Task: estimate the r²SCAN result for a regular Hf atom (as a self-trapping site) near the interface of HfO2/nitrided SiO2 on Si(001) (3.3 Å into the amorphous HfO2 from interface 3, the second interface of SiO2 with HfO2, at a site bonded to 5 O, Fermi level at the VBM of Si) (remark: one site in one model; not checked against measurements).
Answer: energy to form charge state 0 from the neutral as-built site 0.00 eV